First-principles data

molybdenum diselenide, substitutional vanadium impurity at the Mo site in a sheet, 8.33% V by PBEsol -> out-of-plane distance between the outermost atoms 3.336 Å, mean dopant–neighbour distance over the 6 closest atoms 2.465 Å, relative variation of the area per atom -0.164 %
TaNbCN (P3m1) by PBEsol -> formation enthalpy -1.0 eV atom⁻¹
ordered Si₀.₅Sn₀.₅ (Imm2), (010) facet, 8.4 Å film, hydrogen-capped by PBE+D3 -> theoretical bandgap 0.3 eV
titanium nitride, (110) facet, 8.9 Å film by PBEsol -> workfunction 3.1 eV; vs measured: TiN (Fm-3m): work function = 4.5 eV (approximate value)
CuPt-ordered GaAlAs2 (R3m), (11-20) surface, 10.0 Å film by HSE06 -> ionization energy 5.6 eV
ordered Si₀.₂₅Ge₀.₇₅ (P4̄m2) by PBEsol -> volume 22 Å³ per atom
zinc chromite (I4₁/amd), point defect Liᵢ⁰, 28-atom cell, from the pure elements by PBE -> defect formation enthalpy ΔH_f 1.3 eV
Ge₂InSbTe₅ (P3m1), point defect V(Ge)⁰ (site 2 of 2), 36-atom cell, from the pure elements by rVV10 -> defect formation enthalpy ΔH_f 1.0 eV
zinc-blende GaN (F-43m), (110) surface, 8.0 Å film by LAK -> theoretical bandgap 1.9 eV; vs measured: bulk GaN (zincblende, F-43m): band gap = 3.3 eV (0 K)
gallium(II) sulfide (R3m), ultrathin sheet, 1 layer by PBE+D3(BJ) -> theoretical minimum direct band gap 2.691 eV; vs measured: bulk GaS (hexagonal, P63/mmc): smallest direct gap = 3.05 eV
ordered Ga₀.₄Al₀.₆As (R3m) by PBE -> electron effective mass 0.06 m₀
ordered Mg₀.₅Zn₀.₅O (R3̄m), (112̄0) facet, 9.1 Å film by PBE -> ionization energy 4.9 eV
ringwoodite (magnesium orthosilicate), point defect V(Mg)⁰, 28-atom cell by PBE -> avg. 1NN radial relaxation around the defect (+ outward, − inward) 0.096 Å, max. displacement of host atoms 0.138 Å
platinum disulfide (P3̄m1), ultrathin sheet, 2 layers by PBE -> electron affinity χ 4.7 eV
Ca2N (R-3m) by r2SCAN -> mean density of states in a window of roughly ±0.2 eV centred on E_F 0.268 states/eV per atom, Fermi velocity averaged over the Fermi surface 5.123 10⁵ m/s
LiNiO₆I (P312) by PBE -> wavenumber of the lowest-lying optical phonon at the Brillouin zone centre (negative if imaginary) 149.1 cm-1
Al₂CS (Cm), point defect V(Al)⁰ (4-fold site), under -1.6% of biaxial strain in the (11-20) plane (on the ordered crystal's own axes), 32-atom cell, from the pure elements by PBE+D3(BJ) (remark: doubtful: it includes the strain energy of another functional's geometry) -> defect formation enthalpy ΔH_f 3.8 eV
silver, (110) facet, 8.5 Å film by EAM (force field) -> surface energy per unit area 0.8 J/m^2; vs measured: Ag (Fm-3m): mean surface energy = 1.14 J/m²
LiPS₃ (C2/m), (110) facet, 22.5 Å film by vdW-DF2 -> ionization energy 6.4 eV
CoNi₂O₃ (P3̄m1), (101̄0) facet, 5.0 Å film by PBEsol -> ⟨d_NN⟩ 1.817 Å, height difference between the highest and lowest nuclei in the film 5.538 Å, shortest nearest-neighbor distance 1.791 Å
Ba2Pd7Hg3O14 (C2/m), Pt substituting for Pd (site 4 of 4), 1 in 7 by PBE -> substitution energy -0.2 eV
InSbTe₃ (Cc), (010) facet, 12.2 Å film by PBE -> ionization energy 5.1 eV
Ga₄AlN₃P₂ (R3m) by PBE+D3 -> mean density of states in a window of roughly ±0.4 eV centred on E_F 0.053 states/eV per atom
CuPt-ordered InGaAs2 (R3m), neutral In-on-Ga antisite, 28-atom cell, from the pure elements by PBE -> defect formation enthalpy ΔH_f 0.1 eV
BiSbSe₃ (Pnma), (100) facet, 5.8 Å film by SevenNet-l3i5+D3(BJ) (machine-learned potential) -> surface energy per unit area 0.3 J/m^2
MnFeCo₆Pt₂Ni₆ (I4̄2m) by WC -> mean density of states in a window of roughly ±0.4 eV centred on E_F 1.275 states/eV per atom, spin polarisation in the vicinity of the Fermi level -31.43 %, max. atomic spin moment m_s 2.645 μB
MoP (P3m1), neutral P interstitial, 36-atom cell, P-rich by LDA (remark: doubtful: it includes the strain energy of another functional's geometry) -> defect formation enthalpy ΔH_f 4.1 eV
D022 tantalum trialuminide, point defect Zn(Al) (site 1 of 2), 3.7% Zn by PBEsol -> mean density of states in a window of roughly ±0.4 eV centred on E_F 0.194 states/eV per atom
RbLiO (P6₃/mmc), (112̄0) facet, 3.4 Å film by MACE-MPA-0 (machine-learned potential) (remark: doubtful) -> surface energy per unit area 0.0 J/m^2
AgAl₃ (P2/c), (001) facet, 12.1 Å film by LDA (remark: doubtful) -> mean density of states in a window of roughly ±0.2 eV centred on E_F 0.439 states/eV per atom
LaYCl6 (P-6), neutral Li interstitial, 24-atom cell, from the pure elements by PBEsol -> defect formation enthalpy ΔH_f 0.0 eV
ordered Sn₀.₅Ge₀.₅O₂ (I4̄m2), (100) facet, 3.9 Å film by MACE-MPA-0 (machine-learned potential) -> surface energy per unit area 0.6 J/m^2